Simulation summary

Calculations on Na3Cd (Fm-3m) with DFT (LDA) yield an electronic DOS in a window of about ±0.2 eV centered on the Fermi energy of 0.402 states/eV per atom and a mean Fermi velocity ⟨vF⟩ of 8.891 10⁵ m/s. With DFT-r2SCAN, we obtain for a sheet of ReSSe an electronic DOS in a window of about ±0.2 eV centered on the Fermi energy of 1.052 states/eV per atom. Calculations on Pt2In3 (P-3m1) with DFT-PBEsol (remark: doubtful: the average over energy may be far from the value at the Fermi level itself, and can even change the other way) yield an electronic DOS in a window of about ±0.2 eV centered on the Fermi energy of 0.237 states/eV per atom. Calculations on Zn2SbBr (P3m1) (uniaxial ε_[1-100] = +3%, ε⊥ = 0) with PBE+D3(BJ) yield an electronic DOS in a window of about ±0.2 eV centered on the Fermi energy of 0.130 states/eV per atom, a total energy per atom referenced to zero strain of 1.973 meV per atom and a stress along the uniaxial loading direction (positive for tension) of 0.871 GPa. Calculations on In2Te2S (R3m) with PBE+D3(BJ) yield an electronic DOS in a window of about ±0.2 eV centered on the Fermi energy of 0.300 states/eV per atom. Calculations on HfNb2MoN4 (P2/m) with DFT-PBE yield an electronic DOS in a window of about ±0.2 eV centered on the Fermi energy of 0.268 states/eV per atom. Calculations on CuGaOTe (P3m1) (at 3 GPa) with DFT-PBE yield an electronic DOS in a window of about ±0.2 eV centered on the Fermi energy of 0.473 states/eV per atom and a mean Fermi velocity ⟨vF⟩ of 4.550 10⁵ m/s. With DFT-PBEsol, we obtain for HfTi5C2N2 (C2) an electronic DOS in a window of about ±0.2 eV centered on the Fermi energy of 0.747 states/eV per atom. Calculations on TiWSi4 (F222) (+0.8% biaxial strain in the (001) plane) with DFT-PBE yield an electronic DOS in a window of about ±0.2 eV centered on the Fermi energy of 0.314 states/eV per atom, a total energy per atom referenced to zero strain of 1.495 meV per atom and an average in-plane stress (σxx + σyy)/2 (tensile > 0) of 2.232 GPa. Calculations on RhCoIr2 (C2/m) with DFT-PBEsol (remark: not the ground state) yield an electronic DOS in a window of about ±0.2 eV centered on the Fermi energy of 1.138 states/eV per atom, a mean Fermi velocity ⟨vF⟩ of 3.970 10⁵ m/s, a spin polarization near the Fermi level of -8.14 % and a largest atomic spin magnetic moment of 1.530 μ_B. With DFT-PBEsol, we obtain for Sn2Ge3 (Cm) an electronic DOS in a window of about ±0.2 eV centered on the Fermi energy of 0.052 states/eV per atom. Calculations on Ag2PbGeS4 (C2/m) with DFT-r2SCAN yield an electronic DOS in a window of about ±0.2 eV centered on the Fermi energy of 0.288 states/eV per atom. With DFT (LDA), we obtain for NbTaAg2 (Imm2) (3 GPa) an electronic DOS in a window of about ±0.2 eV centered on the Fermi energy of 0.635 states/eV per atom and a mean Fermi velocity ⟨vF⟩ of 4.253 10⁵ m/s. Calculations on Co3Pt2Ni2 (I4/mmm) with DFT-r2SCAN yield an electronic DOS in a window of about ±0.2 eV centered on the Fermi energy of 0.958 states/eV per atom, a spin polarization near the Fermi level of -68.23 % and a largest atomic spin magnetic moment of 2.055 μ_B. Calculations on dyscrasite (Ag3Sb) (Pmm2) (ε_biax = +1% in the (100) plane) with DFT-r2SCAN yield an electronic DOS in a window of about ±0.2 eV centered on the Fermi energy of 0.304 states/eV per atom and an average in-plane stress (σxx + σyy)/2 (tensile > 0) of 0.945 GPa. Calculations on NiIn4 (I4/mmm) with DFT-PBEsol yield an electronic DOS in a window of about ±0.2 eV centered on the Fermi energy of 0.484 states/eV per atom. With DFT-PBEsol, we obtain for TaVS5 (I4mm) (on the lattice of TaNbS5) an electronic DOS in a window of about ±0.2 eV centered on the Fermi energy of 0.608 states/eV per atom, a spin polarization near the Fermi level of 25.35 % and a largest atomic spin magnetic moment of 0.533 μ_B. Calculations on Ni3Cd3AlAs (Pmm2) (7.5 GPa) with DFT (LDA) yield an electronic DOS in a window of about ±0.2 eV centered on the Fermi energy of 0.348 states/eV per atom. Calculations on Pd3Au3Sn2 (Pmm2) with DFT-PBE yield an electronic DOS in a window of about ±0.2 eV centered on the Fermi energy of 0.398 states/eV per atom. Calculations on TiMoRu3Co3 (P-4m2) with DFT (LDA) yield an electronic DOS in a window of about ±0.2 eV centered on the Fermi energy of 1.045 states/eV per atom. Calculations on Ag5CdSn2 (Pmm2) (+2% uniaxial strain along [100]) with vdW-DF-cx yield an electronic DOS in a window of about ±0.2 eV centered on the Fermi energy of 0.269 states/eV per atom, a total energy per atom referenced to zero strain of 1.883 meV per atom and a stress along the uniaxial loading direction (positive for tension) of 1.196 GPa. Calculations on Co2Ag2AlAs (P3m1) (ε_[0001] = +1.5%, uniaxial) with DFT-PBE yield an electronic DOS in a window of about ±0.2 eV centered on the Fermi energy of 0.727 states/eV per atom, a total energy per atom referenced to zero strain of 0.738 meV per atom and a stress along the uniaxial loading direction (positive for tension) of 0.739 GPa. Calculations on Co2PdNiGe4 (Pm) ((001) in-plane biaxial strain of +1.5%, no out-of-plane cell relaxation) with DFT-PBEsol yield an electronic DOS in a window of about ±0.2 eV centered on the Fermi energy of 0.448 states/eV per atom, a total energy per atom referenced to zero strain of 6.733 meV per atom and an average in-plane stress (σxx + σyy)/2 (tensile > 0) of 5.194 GPa. Calculations on Sb2Se3 (antimony(III) selenide) (Immm) with DFT-PBEsol yield an electronic DOS in a window of about ±0.2 eV centered on the Fermi energy of 0.589 states/eV per atom.